Calculated properties

Within PBEsol on HSE06 geometries, Pd on Ga's site in zinc-blende GaAs in F-43m (charge -1, spin 1, about C3v symmetry, nucleus: As with 4 Ga at 2.44 to 2.45 Å, 6.25 Å from the atom with the most spin, mean of 3 alike) (remark: the ground state is unsure; sensitive to the k-mesh; the isotropic part lacks core polarization; in a test radical the isotropic part was over 25% off the all-electron value) is found to have a ⁷⁵As isotropic hyperfine coupling constant a_iso of 8.83 MHz and a ⁷⁵As anisotropic hyperfine constant b (A∥ = a + 2b) of 2.93 MHz.